* CsRbPtAs2 (space group Cmcm): TASK calculated excess of the least direct gap over the band gap in TASK 0.07 eV
* ScNiAs (space group F-43m): TASK calculated excess of the least direct gap over the band gap in TASK 0.73 eV
* BaSrSnO4 (space group C2/m): TASK calculated excess of the least direct gap over the band gap in TASK 0.00 eV
* TlCdBr3 (space group Pnma): TASK calculated excess of the least direct gap over the band gap in TASK 0.03 eV
* Li2P2S6 (space group Pnnm): TASK calculated excess of the least direct gap over the band gap in TASK 0.15 eV
* LiSi2N3 (space group Cmc21): TASK calculated excess of the least direct gap over the band gap in TASK 0.47 eV
* lithium thioantimonate (Li3SbS4) (space group Pmn21): TASK calculated excess of the least direct gap over the band gap in TASK 0.02 eV
* Ba2YPaO6 (space group Fm-3m): TASK calculated excess of the least direct gap over the band gap in TASK 0.00 eV
* lithium orthothiosilicate (Li4SiS4) (space group P42/nmc): TASK calculated excess of the least direct gap over the band gap in TASK 0.03 eV
* double perovskite Ba2YSbO6: TASK calculated excess of the least direct gap over the band gap in TASK 0.04 eV
* cubic Rb2KGaF6: TASK calculated excess of the least direct gap over the band gap in TASK 0.00 eV
* LiNbN2 (space group P21/m): TASK calculated excess of the least direct gap over the band gap in TASK 0.20 eV
* LuHfF7 (space group P21): TASK calculated excess of the least direct gap over the band gap in TASK 0.00 eV
* Ra2YPaO6 (space group Fm-3m): TASK calculated excess of the least direct gap over the band gap in TASK 0.03 eV
* magnesium cyanamide (MgCN2) (space group I-42d): TASK calculated excess of the least direct gap over the band gap in TASK 0.00 eV